First-principles data

When MgSbAlTe4 (I-4) is calculated with PBEsol (remark: without LO-TO splitting), the top optical phonon is 307 cm⁻¹. We ran HSE06 on Sc2FeGaC (#123) (remark: without LO-TO splitting) and found that its top optical phonon is 775 cm⁻¹. When Fe2Co2Ni5 (#12) is calculated with MEAM (force field) (remark: without LO-TO splitting), the top optical phonon is 302 cm⁻¹. We ran MACE-MPA-0 (machine-learned potential) on Co2NiCuAl4 (#25) (remark: without LO-TO splitting) and found that its top optical phonon is 347 cm⁻¹.